Simulation summary

## Sc8SiC5 (I-4)
PBEsol results
formation energy: -0.48 eV per atom

## CsCdTlF4 (I4mm), in the unit cell of CsMgTlF4
DD-r2SCANH+SOC results
theoretical smallest direct gap: 6.484 eV

## Ni2B (I4/mcm), at 6 GPa
AM05 results
density of states within about 0.2 eV of the Fermi level: 0.598 states/eV per atom

## Pd6Ge2Si (P-6)
MACE-MPA-0 (machine-learned potential) results
volume: 15.2 Å³ per atom

## SrTaIr (P4/nmm)
PET-OMAD-S (machine-learned potential) results
shear modulus (Hill average): 31.98 GPa
Young's modulus (Hill average): 82.41 GPa
elastic constant C11: 167.5 GPa
elastic constant C12: 75.06 GPa
elastic constant C13: 39.74 GPa
elastic constant C33: 54.48 GPa

## Ti2CS (R3m)
WC results
mean Fermi velocity: 3.232 10⁵ m/s

## CaRhNiSi2 (I-4m2), +2.4% [110] uniaxial strain, lateral dimensions fixed
HSE06 results
remark: without LO-TO splitting
highest zone-center phonon: 366 cm⁻¹

## Zn3CdBi2P2N8 (P1)
r2SCAN+SOC results
formation energy: -0.10 eV per atom

## CsHO (Cmc21), on the lattice of FrHO
HSE06 results
theoretical band gap: 5.12 eV

## SiSn (P-6m2)
r2SCAN results
volume: 27.1 Å³ per atom

## InAlSe3 (Cc)
PBEsol results
remark: without LO-TO splitting
highest zone-center phonon: 397 cm⁻¹

## NiAs-type ScTe (P63/mmc), uniaxial [11-20] strain of -1.5%
PBEsol results
theoretical band gap: 0.00 eV